| formula | space group | functional | result |
|---|---|---|---|
| CaRuSn | P4/nmm | HSE06 | cell volume per atom 23.8 Å³/atom |
| Cs4KH5 | R-3m | PBEsol | formation energy per atom -0.20 eV atom⁻¹ |
| La2PtNiB2N2 | P-4m2 | SevenNet-0 (machine-learned potential) | bulk modulus B0 164 GPa |
| Sr2ZnGa3 | Cm | PBEsol | bulk modulus B0 47 GPa |